First-principles data

Sr2IrZn(11-20) [R3m], t_film = 10.8 Å; vdW-DF (remark: doubtful: it includes the strain energy of another functional's geometry); surface energy: 0.84 J/m2
Ti6CoCu [I4/mmm], (100) surface, 8.4 Å film; r2SCAN meta-GGA; mean distance to the nearest neighbour: 2.541 Å; distance between the film's outermost nuclei: 6.290 Å; shortest distance between two atoms: 2.357 Å
W2Mo3S4Se6 [Cm], sheet, 1 layer; vdW-DF2; ionization energy: 5.81 eV
Na2MnP2O7 [P-1], substitutional Mg impurity at the Na site (5-fold site), 1 of 8 replaced; r2SCAN meta-GGA; net spin moment of the cell: 19 μB; largest spin moment on one atom: 4.399 μB
Mo3VTe8 [P-6m2]; r²SCAN+rVV10; largest spin moment on one atom: 1.235 μB
HfPt2S3Se3 [Cm], two-dimensional (2D) nanosheet, 3-layer slab; HSE03; theoretical smallest direct gap: 1.125 eV
KIrS2(11-20) [P-3m1], t_film = 14.7 Å; PET-MAD-S 1.6 (machine-learned potential); surface energy: 0.93 J/m2
Na6AsBi [P-6m2], (11-20) surface, 13.1 Å film; HSE06 hybrid DFT; electron affinity: 3.37 eV
MgGa3 [Pm-3m], substitutional Pb impurity at the Ga site, 1 of 24 replaced; DFT (PBEsol); lattice constant a: 4.181 Å; mean distance from the doped site to its 12 nearest neighbours: 3.105 Å; change in volume per atom: 3.412 %
PdTeO3 [P21/m], sheet, 2 layers; r²SCAN+rVV10; electron affinity: 3.55 eV
Ti4C3Bi [R-3m], (11-20) surface, 7.9 Å film; mBEEF (remark: doubtful: it includes the strain energy of another functional's geometry); surface energy: 2.23 J/m2
CsSbF4(100) [C2], t_film = 15.1 Å; mBEEF; ionization energy: 7.20 eV